At the one-shot HSE06 on r2SCAN+rVV10 orbitals and geometries level, a free-standing (-111) film of 6 cation layers cut from monoclinic (P21/c) ZrO2 (bare, doped with 1 La for Zr and 1 interstitial H per 44 Å² cell, dopants in the second cation layer) (remark: the same calculation in r2SCAN+rVV10 missed its lab check) shows an E_seg vs. slab center (negative favors segregation) of -0.104 eV per La.
According to r2SCAN on r2SCAN+rVV10 geometries, an unsupported 6-cation-layer HfO2 (101) slab cleaved from the tetragonal P42/nmc phase (indexed on a 3.6 × 3.6 × 5.2 Å cell, 1×2 cell, bare, doped with 2 La for Hf and 1 O vacancy per 89 Å² cell, dopants in the second cation layer) (remark: the same calculation in r2SCAN+rVV10 missed its lab check; the doped film is only metastable; the doped film is only metastable with the dopants in the middle) has an E_seg vs. slab center (negative favors segregation) of -0.628 eV per La.
According to r2SCAN+rVV10, a freestanding Hf0.5Zr0.5O2 membrane with (-111) faces and 6 cation layers, derived from the monoclinic P21/c polymorph (Hf and Zr in alternate planes, bare, doped with 1 La for Hf and 1 interstitial H per 44 Å² cell, dopants in the outermost cation layer) (remark: this method missed its lab check) has an E_seg vs. slab center (negative favors segregation) of -2.646 eV per La.